Computed values

Os$_6$Pb$_4$O$_{19}$ (I23) / r²SCAN / elastic constant (C11) 251 GPa / elastic constant (C12) 74.9 GPa / elastic constant (C44) 34.8 GPa